First-principles data

compound	system	theory	WBI of the Al–P bond to the leaving group	intrinsic atomic orbital partial charge on the central aluminum atom [e]	net atomic charge of the leaving P from IAO population analysis [e]
the intermediate in the aqueous cleavage of the Al-P bond of AlCl2(H2O)-PH2 (a cluster model of AlP) by water	3 further explicit waters, in pure water, hydrolysis; at this point: with the bond whole and no new group other than water on the metal	ωB97M-V/SMD//B3LYP-D4	0.43	1.11	0.22